Computed values

We ran HSE06 hybrid DFT on the Ti–H complex (Ti_{Hf}–H_{i}) in ordered Hf0.5Zr0.5O2 (Pc) (polar orthorhombic phase, Hf and Zr in alternate (001) planes, charge -2, spin 1/2, about C1 symmetry, nucleus: Zr with 7 O at 2.05 to 2.25 Å, 3.42 Å from the atom with the most spin) (remark: hardly checked against measurements for such a metal; the isotropic part is numerically unsure by about 3 MHz; the isotropic part lacks core polarization) and found that its principal ⁹¹Zr hyperfine value (smallest in size) is -3.58 MHz, its principal ⁹¹Zr hyperfine value (middle in size) is -3.99 MHz and its principal ⁹¹Zr hyperfine value (largest in size) is -4.33 MHz. When the F–Ti complex (F_{O}–Ti_{Zr}) in baddeleyite (zirconia) (charge -1, spin 1, on the O site with 3 Zr at a mean 2.09 Å, about C1 symmetry, nucleus: Zr with 7 O at 2.09 to 2.27 Å, 3.28 Å from the atom with the most spin) is calculated with HSE06 hybrid DFT (remark: hardly checked against measurements for such a metal; the isotropic part is numerically unsure by about 3 MHz; the isotropic part lacks core polarization), the principal ⁹¹Zr hyperfine value (smallest in size) is 0.43 MHz, the principal ⁹¹Zr hyperfine value (middle in size) is 1.84 MHz and the principal ⁹¹Zr hyperfine value (largest in size) is 2.40 MHz. We ran HSE06 hybrid DFT on the Zr–vacancy complex (Zr_{Hf}–V_{O}) in ferroelectric orthorhombic hafnium oxide (charge -1, spin 1/2, on the O site with 4 Hf at a mean 2.18 Å, about C1 symmetry, nucleus: Zr with 6 O at 2.10 to 2.42 Å, part of the defect and with the most spin) (remark: hardly checked against measurements for such a metal; much of the isotropic part may be the PAW potential's error; the isotropic part is numerically unsure by about 3 MHz; the electron may be partly the host's own; the orbital term is left out, and may be large; the isotropic part lacks core polarization) and found that its principal ⁹¹Zr hyperfine value (smallest in size) is 27.8 MHz, its principal ⁹¹Zr hyperfine value (middle in size) is 43.1 MHz and its principal ⁹¹Zr hyperfine value (largest in size) is 66.1 MHz.